{"compound": "ZrHf3CN2", "space_group": "R3m, rhombohedral", "system": "+1.5% uniaxial deformation along [11-20]", "method": "PBEsol", "cell parameter a [Å]": 3.207, "c [Å]": 31.52, "crystal density [g/cm3]": 11.72, "average nearest-neighbor distance [Å]": 2.226, "shortest C–X distance (X in the first shell) [Å]": 2.214, "maximum distance from C to its first-shell neighbors [Å]": 2.300}